Na2PdCl6 (sodium hexachloropalladate(IV)) (space group R-3), freestanding sheet, layer count 2 by DFT-LDA -> electron affinity χ 6.19 eV
AuHfN, (010)-cut slab, with a thickness of about 10 Å, orientation given in the ordered crystal's own axes by rVV10 -> DOS within ~0.2 eV of E_F 0.311 states/eV per atom
Pb4Li4YGdCa2 (space group C2/m) by vdW-DF2 -> DOS within ~0.4 eV of E_F 0.527 states/eV per atom, electron spin polarization in an energy window around E_F -20.87 %, max. atomic spin moment m_s 6.759 μB
Cs2Te3 (space group Cmc21) by PET-OMAD-S+D3(BJ) (machine-learned potential) -> volume 39.3 A^3/atom
Zn5HgS3Se3 (space group Pm), point defect P_S (next to 2 Hg and 2 Zn), 1 out of 6 by HSE06 hybrid DFT -> calculated largest spacing between adjacent energy levels near the Fermi level 1.861 eV, calculated E_LUMO − E_HOMO 0.000 eV
Ir5Ru7 (space group P3m1), point defect Pd_Ru (site 3 of 7), 14.3% Pd-doped by DFT-LDA -> DOS within ~0.4 eV of E_F 0.930 states/eV per atom
CoNi3Si8 (space group Cmmm), neutral Ni vacancy (site 2 of 2), 24-atom cell, from the pure elements by GGA-PBEsol -> E_form 2.60 eV
Zn2CdMg3S6 (space group Cm), point defect Al_Mg (site 1 of 3), 1 out of 9 by DFT-LDA (remark: doubtful: it includes the strain energy of another functional's geometry) -> substitutional energy 2.07 eV
NaCuBrI (space group P3m1), (11-20) surface, 8.7 Å film by PET-OMAD-S (machine-learned potential) -> E_surf 0.12 J/m²
W2O3IBr3 (space group Cm) by r²SCAN+rVV10 -> mixing energy relative to W2O3I4 and W2O3Br4 in the C2/m structure -10.99 meV atom⁻¹
Fe5Co3Pd2 (space group P4/mmm) by GGA-PBEsol -> net spin moment 2.00 μB/atom
NiCoFe (110) surface (space group P4/mmm), slab thickness = 5.2 Å by optPBE-vdW -> WF 4.80 eV
Rh3ZrGe2 (10-10) surface (space group P63/mmc), slab thickness = 7.3 Å by GGA-PBEsol -> E_surf 2.10 J/m²
NiCaO (space group P42/mmc) by PBEsol+DMFT -> largest long-lived d-shell local moment in the paramagnetic state 0.000 μB, largest instantaneous d-electron local moment 0.842 μB
Sn2PbSrO6 (space group I-42m) by WC (remark: doubtful: it includes the strain energy of another functional's geometry) -> mixing energy relative to SrSnO3 and PbSnO3 in the I4/mcm structure -2.213 meV atom⁻¹
InZn2AgSc4 (space group R-3m), point defect Ga_Zn, 1 out of 8 by DFT-LDA (remark: doubtful: it includes the strain energy of another functional's geometry) -> substitutional energy -0.58 eV
CoIr2Ge4, (110)-cut slab, ≈10-Å-thick layer with the outermost Ge substituted by Al, indices in the ordered crystal's lattice basis by HSEsol -> WF 4.56 eV
15R-silicon carbide, point defect Cd_Si (site 5 of 5), 1 out of 35 by r2SCAN meta-GGA -> total spin magnetic moment of the cell 2 μB, max. atomic spin moment m_s 0.295 μB
Cr3Si-type PtNb3, point defect Mg_Pt, 1 out of 8 by HSE06 hybrid DFT -> DOS within ~0.4 eV of E_F 0.730 states/eV per atom
TiPt2S5Se (space group P3m1) by HSE06+D3(BJ) -> calculated largest spacing between adjacent energy levels near the Fermi level 0.337 eV, calculated E_LUMO − E_HOMO 0.337 eV
BiSb3Se2Te4 (space group Pm) by PET-OMAD-S+D3(BJ) (machine-learned potential) -> volume 28.5 A^3/atom
SrIrIn4 (space group Pmma) by optB88-vdW -> DOS within ~0.4 eV of E_F 0.307 states/eV per atom
WTaO4 (space group Cm) by rVV10 -> ΔE_f -2.23 eV per atom
AlB2-type yttrium diboride (space group P6/mmm) by r2SCAN meta-GGA -> lattice constant a 3.298 Å, lattice constant c 3.866 Å; vs measured: a = 3.298, c = 3.843 Å (hexagonal)